When AgZn$_3$F$_8$ (space group Cm, #8) is calculated with DFT-HSE06, the calculated least direct gap is 2.55 eV.

We ran DFT-r2SCAN on FeRh$_4$Al$_5$ (space group P4/mmm, #123) and found that its states at the Fermi level per eV per atom of its element (Fe 3d) is 0.77, its states at the Fermi level per eV per atom of its element (Rh 4d) is 0.22 and its states at the Fermi level per eV per atom of its element (Al 3p) is 0.085.

We ran DFT-r2SCAN on Na$_2$Tl$_3$RuO$_6$ (space group C2/m, #12) and found that its site moments (Ru) is 0.96 μB.

We ran DFT-r2SCAN on HfNi$_2$Al$_5$ (space group I4/mmm, #139) and found that its interband ε2 (3 eV) is 19 and its interband ε2 (5 eV) is 11.